We ran DFT (r2SCAN) on a (110) film of GaAs (about 10 Å thick) and found that its electron affinity (EA) is 4.08 eV.
We ran hybrid DFT (HSE06) on a (11-20) slab of ordered GeTe0.5Se0.5 [R3m, no. 160] (10.1 Å film) and found that its electron affinity (EA) is 4.09 eV.